Computed values

WMoTe4 (space group Cmm2), sheet, 2 layers by r2SCAN+rVV10 -> mean NN distance 2.720 Å, height difference Δz between the highest and lowest atoms 10.87 Å, average interlayer spacing 7.278 Å
monoclinic SrMg2Bi2 (100) surface (space group C2/m, no. 12), 9.8 Å thick film by r2SCAN -> mean NN distance 2.981 Å, film thickness (nucleus to nucleus) 8.802 Å, minimum distance between any two atoms 2.814 Å
tetragonal Hf2TaRu (110) surface (space group P4/mmm, no. 123), 9.1 Å thick film by r2SCAN -> mean NN distance 2.750 Å, film thickness (nucleus to nucleus) 6.848 Å, minimum distance between any two atoms 2.691 Å
Ta5Co (space group Cmmm), (010) surface, 19.9 Å film by r2SCAN -> mean NN distance 2.676 Å, film thickness (nucleus to nucleus) 17.76 Å, minimum distance between any two atoms 2.516 Å